{"compound": "trigonal Sc2RuBi3O9", "space_group": "P-3m1, No. 164", "system": "with the lattice vectors of Bi3RuFe2O9", "method": "DFT (PBEsol)", "net spin moment [μB/atom]": 0.06}
{"compound": "MnAl", "space_group": "Pm-3m", "system": "-1.5% uniaxial strain along [111]", "method": "WC", "net spin moment [μB/atom]": 0.93}